Computed values

r2SCAN+D3(BJ) run on triclinic C₉H₇As₃ (space group P-1) (remark: doubtful) finished: mean electron mass = 1.36 m_e